Calculated properties

InGe₃O₃N₃ in P3̄1m, No. 162 by HSE => formation enthalpy -0.77 eV atom⁻¹
ZrNiPd₂ in R3m, No. 160 by r²SCAN => formation enthalpy -0.67 eV atom⁻¹
SnIrTe in P21/c by r2SCAN+rVV10 => formation enthalpy -0.40 eV atom⁻¹
PbMgGa₂O₄(OH)₄ in P1̄, No. 2 by HSE06+D3 => formation enthalpy -1.56 eV atom⁻¹
Pr₃Sm₂Ge₃ in P4/m, No. 83 by r²SCAN => formation enthalpy -0.80 eV atom⁻¹
wolframite-type magnesium molybdate by r2SCAN+U => formation enthalpy -2.40 eV atom⁻¹; vs experiment: MgMoO4 (C2/m): formation enthalpy = -335.5 kcal/mol (298 K)
Hf₆N₂Po in C222₁, No. 20 by r²SCAN => formation enthalpy -0.95 eV atom⁻¹
Hf2OsTl in P4/mmm by r²SCAN => formation enthalpy -0.29 eV atom⁻¹
NaLa₅S₈ in I4̄, No. 82 by r2SCAN+rVV10 => formation enthalpy -2.44 eV atom⁻¹
Zr6AuSn2 in P-62m by r2SCAN+rVV10 => formation enthalpy -0.53 eV atom⁻¹
Nb2Ga2GeSi in Pm by r²SCAN => formation enthalpy -0.42 eV atom⁻¹
Zr₂GeSiSe₂ in P2₁/m, No. 11 by r²SCAN => formation enthalpy -1.19 eV atom⁻¹